DFT results

With r²SCAN, we obtain for ordered Ga0.5Al1.5O3 [No. 148] a rms displacement along one axis (O, 0 K) of 4.7 pm, a rms displacement along one axis (O, 300 K) of 5.8 pm, a rms displacement along one axis (Al, 0 K) of 4.1 pm, a rms displacement along one axis (Al, 300 K) of 5.5 pm, a rms displacement along one axis (Ga, 0 K) of 3.4 pm and a rms displacement along one axis (Ga, 300 K) of 5.3 pm.
With r²SCAN, we obtain for the calcium zinc nitride Ca2ZnN2 [No. 139] a rms displacement along one axis (N, 0 K) of 6.0 pm, a rms displacement along one axis (N, 300 K) of 8.7 pm, a rms displacement along one axis (Ca, 0 K) of 4.7 pm, a rms displacement along one axis (Ca, 300 K) of 8.1 pm, a rms displacement along one axis (Zn, 0 K) of 4.4 pm and a rms displacement along one axis (Zn, 300 K) of 8.6 pm.
With r²SCAN, we obtain for B2Ba2MgS6 [No. 12] a rms displacement along one axis (Ba, 0 K) of 4.3 pm and a rms displacement along one axis (Ba, 300 K) of 11.6 pm.
Calculations on ordered Hf0.875Zr0.125O2 [No. 1] with r²SCAN yield a rms displacement along one axis (O, 0 K) of 5.1 pm, a rms displacement along one axis (O, 300 K) of 6.8 pm, a rms displacement along one axis (Zr, 0 K) of 3.1 pm, a rms displacement along one axis (Zr, 300 K) of 5.3 pm, a rms displacement along one axis (Hf, 0 K) of 2.6 pm and a rms displacement along one axis (Hf, 300 K) of 5.2 pm.
Calculations on the lithium hafnium fluoride Li2HfF6 [No. 162] with r²SCAN yield a rms displacement along one axis (Li, 0 K) of 8.5 pm, a rms displacement along one axis (Li, 300 K) of 11.5 pm, a rms displacement along one axis (F, 0 K) of 6.1 pm, a rms displacement along one axis (F, 300 K) of 10.1 pm, a rms displacement along one axis (Hf, 0 K) of 3.1 pm and a rms displacement along one axis (Hf, 300 K) of 7.4 pm.
Calculations on MgZn2Te3 [Cc] with r²SCAN yield a rms displacement along one axis (Mg, 0 K) of 6.2 pm, a rms displacement along one axis (Mg, 300 K) of 13.0 pm, a rms displacement along one axis (Zn, 0 K) of 5.1 pm, a rms displacement along one axis (Zn, 300 K) of 12.9 pm, a rms displacement along one axis (Te, 0 K) of 4.1 pm and a rms displacement along one axis (Te, 300 K) of 11.2 pm.
Calculations on the strontium aluminum selenide SrAl2Se4 [No. 66] with r²SCAN yield a rms displacement along one axis (Al, 0 K) of 5.2 pm, a rms displacement along one axis (Al, 300 K) of 10.2 pm, a rms displacement along one axis (Se, 0 K) of 4.5 pm, a rms displacement along one axis (Se, 300 K) of 10.5 pm, a rms displacement along one axis (Sr, 0 K) of 4.8 pm and a rms displacement along one axis (Sr, 300 K) of 12.0 pm.
Calculations on Cu2ZnSiSeS3 [Cm] with r²SCAN yield a rms displacement along one axis (Si, 0 K) of 4.7 pm, a rms displacement along one axis (Si, 300 K) of 8.2 pm, a rms displacement along one axis (S, 0 K) of 4.9 pm, a rms displacement along one axis (S, 300 K) of 8.9 pm, a rms displacement along one axis (Cu, 0 K) of 5.2 pm and a rms displacement along one axis (Cu, 300 K) of 12.0 pm.
Calculations on the barium titanium oxide BaTi4O9 [No. 59] with r²SCAN yield a rms displacement along one axis (O, 0 K) of 5.8 pm, a rms displacement along one axis (O, 300 K) of 9.0 pm, a rms displacement along one axis (Ti, 0 K) of 3.9 pm, a rms displacement along one axis (Ti, 300 K) of 7.0 pm, a rms displacement along one axis (Ba, 0 K) of 4.5 pm and a rms displacement along one axis (Ba, 300 K) of 12.5 pm.
Calculations on zinc-blende AlP [No. 216] with r²SCAN yield a rms displacement along one axis (Al, 0 K) of 5.1 pm, a rms displacement along one axis (Al, 300 K) of 8.6 pm, a rms displacement along one axis (P, 0 K) of 4.8 pm and a rms displacement along one axis (P, 300 K) of 8.2 pm.
Calculations on YCuOSe [P4/nmm] with r²SCAN yield a rms displacement along one axis (Y, 0 K) of 3.7 pm and a rms displacement along one axis (Y, 300 K) of 7.6 pm.
Calculations on ordered AgAlTe1.5Se0.5 [No. 5] with r²SCAN yield a rms displacement along one axis (Te, 0 K) of 4.2 pm and a rms displacement along one axis (Te, 300 K) of 12.2 pm.
Calculations on the copper zinc tin sulfide Cu2ZnSnS4 [No. 31] with r²SCAN yield a rms displacement along one axis (S, 0 K) of 5.0 pm, a rms displacement along one axis (S, 300 K) of 9.4 pm, a rms displacement along one axis (Cu, 0 K) of 5.3 pm, a rms displacement along one axis (Cu, 300 K) of 12.4 pm, a rms displacement along one axis (Zn, 0 K) of 4.8 pm and a rms displacement along one axis (Zn, 300 K) of 10.6 pm.
With r²SCAN, we obtain for HfZrO4 [Cmmm] a rms displacement along one axis (O, 0 K) of 5.5 pm, a rms displacement along one axis (O, 300 K) of 7.6 pm, a rms displacement along one axis (Zr, 0 K) of 3.3 pm, a rms displacement along one axis (Zr, 300 K) of 6.4 pm, a rms displacement along one axis (Hf, 0 K) of 2.8 pm and a rms displacement along one axis (Hf, 300 K) of 6.1 pm.
Calculations on As2BeGe [No. 122] with r²SCAN yield a rms displacement along one axis (Be, 0 K) of 6.7 pm, a rms displacement along one axis (Be, 300 K) of 9.2 pm, a rms displacement along one axis (Ge, 0 K) of 3.9 pm, a rms displacement along one axis (Ge, 300 K) of 7.8 pm, a rms displacement along one axis (As, 0 K) of 3.9 pm and a rms displacement along one axis (As, 300 K) of 7.7 pm.
Calculations on the calcium scandium selenide CaSc2Se4 [No. 10] with r²SCAN yield a rms displacement along one axis (Ca, 0 K) of 5.2 pm, a rms displacement along one axis (Ca, 300 K) of 9.9 pm, a rms displacement along one axis (Sc, 0 K) of 4.7 pm, a rms displacement along one axis (Sc, 300 K) of 9.2 pm, a rms displacement along one axis (Se, 0 K) of 4.2 pm and a rms displacement along one axis (Se, 300 K) of 9.1 pm.
With r²SCAN, we obtain for the thorium phosphide Th3P4 [No. 220] a rms displacement along one axis (P, 0 K) of 4.9 pm, a rms displacement along one axis (P, 300 K) of 7.7 pm, a rms displacement along one axis (Th, 0 K) of 2.9 pm and a rms displacement along one axis (Th, 300 K) of 6.9 pm.
With r²SCAN, we obtain for NSbSr2Zn [No. 11] a rms displacement along one axis (Sb, 0 K) of 3.9 pm and a rms displacement along one axis (Sb, 300 K) of 9.2 pm.
Calculations on the yttrium copper tin sulfide YCuSnS3 [No. 11] with r²SCAN yield a rms displacement along one axis (Sn, 0 K) of 4.5 pm and a rms displacement along one axis (Sn, 300 K) of 12.5 pm.
With r²SCAN, we obtain for BFN2Sr2 [No. 62] a rms displacement along one axis (Sr, 0 K) of 4.2 pm and a rms displacement along one axis (Sr, 300 K) of 9.4 pm.
Calculations on orthorhombic FeSi2 with r²SCAN yield a rms displacement along one axis (Si, 0 K) of 4.3 pm, a rms displacement along one axis (Si, 300 K) of 5.8 pm, a rms displacement along one axis (Fe, 0 K) of 3.4 pm and a rms displacement along one axis (Fe, 300 K) of 4.9 pm.
Calculations on As2CuGa3Te2 [No. 115] with r²SCAN yield a rms displacement along one axis (Cu, 0 K) of 5.0 pm, a rms displacement along one axis (Cu, 300 K) of 11.9 pm, a rms displacement along one axis (Ga, 0 K) of 4.4 pm, a rms displacement along one axis (Ga, 300 K) of 9.6 pm, a rms displacement along one axis (As, 0 K) of 4.1 pm and a rms displacement along one axis (As, 300 K) of 8.8 pm.
With r²SCAN, we obtain for the indium selenide InSe3 [No. 1] a rms displacement along one axis (Se, 0 K) of 5.0 pm, a rms displacement along one axis (Se, 300 K) of 15.4 pm, a rms displacement along one axis (In, 0 K) of 4.6 pm and a rms displacement along one axis (In, 300 K) of 15.6 pm.
With r²SCAN, we obtain for chalcopyrite AgAlS2 [I-42d] a rms displacement along one axis (Al, 0 K) of 5.2 pm, a rms displacement along one axis (Al, 300 K) of 10.0 pm, a rms displacement along one axis (S, 0 K) of 5.3 pm, a rms displacement along one axis (S, 300 K) of 11.0 pm, a rms displacement along one axis (Ag, 0 K) of 5.5 pm and a rms displacement along one axis (Ag, 300 K) of 16.7 pm.
Calculations on the rubidium aluminum antimonide Rb6AlSb3 [No. 11] with r²SCAN (remark: The slope is steeper than 3 meV/K, far beyond any that we have tested, so it's doubtful; By 300 K the gap moves by over half of itself, which is too much for a theory of second order) yield a rms displacement along one axis (Al, 0 K) of 5.8 pm, a rms displacement along one axis (Al, 300 K) of 13.5 pm, a rms displacement along one axis (Rb, 0 K) of 5.9 pm, a rms displacement along one axis (Rb, 300 K) of 18.3 pm, a rms displacement along one axis (Sb, 0 K) of 4.8 pm and a rms displacement along one axis (Sb, 300 K) of 15.2 pm.
Calculations on aluminate sodalite Al6Cd4O12Te with r²SCAN yield a rms displacement along one axis (Te, 0 K) of 4.0 pm and a rms displacement along one axis (Te, 300 K) of 10.2 pm.
With r²SCAN, we obtain for AsAuGe [No. 5] a rms displacement along one axis (Ge, 0 K) of 4.0 pm, a rms displacement along one axis (Ge, 300 K) of 8.7 pm, a rms displacement along one axis (As, 0 K) of 3.9 pm, a rms displacement along one axis (As, 300 K) of 8.4 pm, a rms displacement along one axis (Au, 0 K) of 3.3 pm and a rms displacement along one axis (Au, 300 K) of 8.5 pm.
Calculations on CuAu-I Ga0.5Al0.5As with r²SCAN yield a rms displacement along one axis (Al, 0 K) of 5.1 pm, a rms displacement along one axis (Al, 300 K) of 8.9 pm, a rms displacement along one axis (Ga, 0 K) of 4.3 pm, a rms displacement along one axis (Ga, 300 K) of 9.0 pm, a rms displacement along one axis (As, 0 K) of 4.0 pm and a rms displacement along one axis (As, 300 K) of 8.3 pm.
With r²SCAN, we obtain for the rubidium mercury sulfide Rb2HgS2 [No. 57] a rms displacement along one axis (S, 0 K) of 6.4 pm, a rms displacement along one axis (S, 300 K) of 16.2 pm, a rms displacement along one axis (Rb, 0 K) of 5.7 pm, a rms displacement along one axis (Rb, 300 K) of 17.1 pm, a rms displacement along one axis (Hg, 0 K) of 4.5 pm and a rms displacement along one axis (Hg, 300 K) of 16.4 pm.